First-principles data

Task: estimate the HSE result for interstitial Li in Al7BN8 (Cm) (an ordered alloy) (remark: this charge state isn't settled).
Answer: d_min(Li–N), q = -1 1.80 angstrom and d_min(Li–N), q = -3 1.82 angstrom